Simulation summary

[revPBE+D3(BJ)] zinc silicon nitride (P3m1), (11-20) face, 4.6 Å thick: ionization potential = 5.44 eV